Computed values

Compound; Space group; System; Theory; Remark; Result
amorphous phase of In-Ga-Zn-O with 5:1:6 cation stoichiometry; -; "In atom (neighbours O at 2.04, 2.12, 2.17, 2.21 and 2.25 Å; nearest metal In at 3.13 Å; 3.01 Å from the defect) at an O vacancy holding one H (charge 0; as H on metal; the missing O was bonded to 3 In and 1 Ga; nearest metals In at 2.2 Å, Ga at 2.5 Å, In at 2.7 Å, In at 2.9 Å and Zn at 3.4 Å)"; LAK on r²SCAN geometries; "a learned potential made the glass; it may ionize in a larger cell; this form is never the stable one in HSE06"; "s-channel spin population in the atom's projector augmented-wave sphere 0.003 electrons; np↑ − np↓ within the atomic PAW sphere 0.002 electrons; d-orbital spin population in the atom's PAW sphere 0.001 electrons"
AlNi (100); Pm-3m, no. 221; relaxed 1×1 slab, thickness 17.2 Å, interlayer spacing at the cut 1.43 Å, one side Ni-terminated and the other Al-terminated; DFT (r2SCAN); r2SCAN probably overstates the clean faces' magnetism; "electron work function (on the side cut with Ni outermost) 4.66 eV; electron work function (on the side cut with Al outermost) 3.91 eV"
gas-phase dissociative ionization e⁻ + PhOMe → C7H7O⁺ (SMILES [CH2]Oc1ccccc1) + H + 2 e⁻; -; parent molecule: anisole; PBE0-D3(BJ)//ωB97X-D3(BJ); -; thermodynamic threshold (T = 0 K) 10.95 eV
Si(001) with an overlayer of Si4O5N2; -; "Si atom (bonded to 2 O at 1.59 to 1.63 Å and 2 N at 1.72 to 1.78 Å; 2.5 Å from the defect's centre; 1.5 Å into the amorphous Si4O5N2 from the interface) at a Si dangling bond (backed by two N and one O) (charge +1; 1.4 Å into the amorphous Si4O5N2 from the interface) in a stack"; PBEsol ΔSCF on HSE06 geometries; "atoms' shifts narrowly missed their lab check; one small model of the interface; the frozen core made Si's shifts 12% too large in test molecules"; "Si 2p core-level shift relative to the same atom in the defect-free structure 1.06 eV; initial-state contribution to the Si 2p core-level shift relative to the same atom without the defect 1.09 eV; Si 2p chemical shift due to final-state effects, relative to the same atom in the defect-free system -0.03 eV"
Al in place of one Rh atom 2.3 Å below the Al/Rh-terminated RhAl(110) surface; -; -; BEEF-vdW on rescaled rev-vdW-DF2 geometries; "the same calculation in rev-vdW-DF2 missed its lab check on pure metals; reference state: run without spin, though it may be magnetic"; seg. energy (ref. like site at depth 4.3 Å, negative favors this site) -0.70 eV
layered hexagonal (held flat) GaN with In on 33.3% of the cation sites; -; clamped to the wurtzite phase's (0001) plane at +3% biaxial strain, one quasi-random Ga32In16N48 cell; r²SCAN+rVV10; -; "average volume per cation 24.62 Å³; c/a lattice parameter ratio 1.454; mean biaxial stress (tension positive) -4.4 GPa"
SnCuLu; P6_3/mmc, no. 194; r2SCAN-relaxed structure; LAK; -; ⟨vF⟩ 6.49 ×10⁵ m/s
the gas-phase reaction SnH3(NEtMe) → SnH3 + NEtMe; -; -; CCSD(T)//PBE0-D3(BJ); not checked against measurements; bond dissociation enthalpy at 298 K 256.1 kJ/mol